Calculated properties

Ge3 S2 Se1 Sn1 Te1 (Cm) was studied in PBEsol, where its cell volume per atom equals 23 A^3/atom. ZrW2NbC4 (C2/m) (+1.6% biaxial strain in the (001) plane) was studied in r2SCAN, where its cell length a equals 10.60 angstrom, its lattice parameter b equals 3.199 angstrom, its c equals 5.475 angstrom, its crystallographic density Dx equals 10.88 g/cc, its average distance from each atom to its closest neighbor equals 2.189 angstrom and its minimum first-shell distance around Nb equals 2.246 angstrom. Within PBEsol, Cd1 Pb4 Se5 (Immm) is found to have a cell volume per atom of 27 A^3/atom. Within r2SCAN+rVV10, Mo4 S1 Se3 Te4 (Cm) is found to have a CBM effective mass of 0.63 m0. Within r2SCAN+D3(BJ), C8H10 (Pbca) (under biaxial strain of -4.5% in the (100) plane) is found to have a frequency of the lowest Γ-point optical mode (negative values denote imaginary frequencies) of 20.97 cm^-1. Within HSE06, In1 Pd3 (Fm-3m) is found to have a density of states within about 0.2 eV of the Fermi energy of 0.294 states/eV per atom and an average electron speed at the Fermi level of 8.937 10⁵ m/s. Within PBEsol, Ti4ReCo (Cmmm) is found to have a bulk modulus B of 168 GPa. Within SCAN, CdZn5Se2Te4 (P3m1) is found to have a CBM effective mass of 0.10 m0.